DFT results

At the PBEsol Born-Oppenheimer dynamics level, Hg knocked out of AlSb at −2.5% strain shows a displacement threshold of 5.06 eV.

According to VASP (LDA), knock-on displacement of In in AlAs at a strain of +2% has a displacement threshold of 10.1 eV, a least electron energy that displaces of 385 keV, an energy of the Frenkel pair of 5.25 eV and a barrier against return of 0.317 eV.

At the VASP (LDA) level, knock-on displacement of Tl in InP at a strain of −1.5% shows a displacement threshold of 11.0 eV, a barrier against return of 0.405 eV and a pair's relaxation volume of -15.3 Å³.

At the VASP (LDA) level, In knocked out of GaP at +1.5% strain shows a displacement threshold of 11.9 eV, a least electron energy that displaces of 438 keV, an energy of the Frenkel pair of 5.81 eV and a pair's relaxation volume of -0.718 Å³.

According to PBEsol Born-Oppenheimer dynamics, knock-on displacement of Hg in GaSb at a strain of −1.1% has a displacement threshold of 4.55 eV.

At the PBEsol Born-Oppenheimer dynamics level, knock-on displacement of Tl in GaSb at a strain of −1.2% shows a displacement threshold of 7.42 eV.

At the VASP (LDA) level, knock-on displacement of Al in GaP at a strain of +1.7% shows a displacement threshold of 8.78 eV, an energy of the Frenkel pair of 4.98 eV, a barrier against return of 0.474 eV and a pair's relaxation volume of -1.16 Å³.

At the PBEsol Born-Oppenheimer dynamics level, Tl knocked out of GaAs at −0.5% strain shows a displacement threshold of 8.22 eV.

According to VASP (LDA), knock-on displacement of Zn in GaP at a strain of +1% has a displacement threshold of 6.58 eV, a barrier against return of 0.253 eV and a pair's relaxation volume of -2.62 Å³.

At the VASP (LDA) level, knock-on displacement of Tl in AlP at a strain of +2% shows a displacement threshold of 12.6 eV, an energy of the Frenkel pair of 6.80 eV, a barrier against return of 0.0540 eV and a pair's relaxation volume of 0.843 Å³.

At the PBEsol Born-Oppenheimer dynamics level, Ge knocked out of SiC at −2.5% strain shows a displacement threshold of 23.7 eV.

According to VASP (LDA), knock-on displacement of Tl in AlAs at a strain of +2% has a displacement threshold of 10.8 eV, an energy of the Frenkel pair of 5.67 eV, a barrier against return of 0.122 eV and a pair's relaxation volume of -0.403 Å³.

According to PBEsol Born-Oppenheimer dynamics, Cd knocked out of GaP has a displacement threshold of 7.09 eV.

At the PBEsol Born-Oppenheimer dynamics level, crystalline silicon at −1% lattice strain with one Si atom knocked off its site shows a displacement threshold of 8.58 eV.

At the PBEsol Born-Oppenheimer dynamics level, Al displaced from its lattice site in AlN shows a displacement threshold of 22.6 eV.

According to VASP (LDA), knock-on displacement of Al in GaAs at a strain of +0.3% has a displacement threshold of 7.83 eV, a least electron energy that displaces of 88.6 keV, an energy of the Frenkel pair of 4.10 eV and a barrier against return of 0.430 eV.

At the VASP (LDA) level, Tl knocked out of InAs shows a displacement threshold of 8.58 eV, a least electron energy that displaces of 527 keV, a barrier against return of 0.449 eV and a pair's relaxation volume of -13.3 Å³.

At the VASP (LDA) level, knock-on displacement of Hg in GaP at a strain of +1.5% shows a displacement threshold of 9.54 eV, a least electron energy that displaces of 563 keV, an energy of the Frenkel pair of 4.95 eV and a barrier against return of 0.0370 eV.

According to VASP (LDA), knock-on displacement of Cd in GaSb at a strain of −2% has a displacement threshold of 6.67 eV, a least electron energy that displaces of 270 keV, an energy of the Frenkel pair of 2.56 eV and a barrier against return of 0.295 eV.

At the VASP (LDA) level, knock-on displacement of Hg in InAs at a strain of −1% shows a displacement threshold of 6.82 eV, a least electron energy that displaces of 437 keV, a barrier against return of 0.300 eV and a pair's relaxation volume of -17.7 Å³.

At the VASP (LDA) level, Cd knocked out of GaAs shows a displacement threshold of 8.06 eV, a least electron energy that displaces of 315 keV, an energy of the Frenkel pair of 3.46 eV and a barrier against return of 0.323 eV.

According to VASP (LDA), Sn displaced from its lattice site in Si at +1.5% strain has a displacement threshold of 12.4 eV, a least electron energy that displaces of 463 keV, an energy of the Frenkel pair of 6.86 eV and a pair's relaxation volume of -9.58 Å³.

According to our DFT code (PBE, frozen lattice), Tl knocked out of InSb at −2.5% strain has a displacement threshold of 7.02 eV, a least electron energy that displaces of 453 keV, an energy of the Frenkel pair of 4.38 eV and a barrier against return of 2.65 eV.

According to VASP (LDA), knock-on displacement of Hg in InP at a strain of −2.5% has a displacement threshold of 8.93 eV, a least electron energy that displaces of 536 keV, a barrier against return of 0.382 eV and a pair's relaxation volume of -16.1 Å³.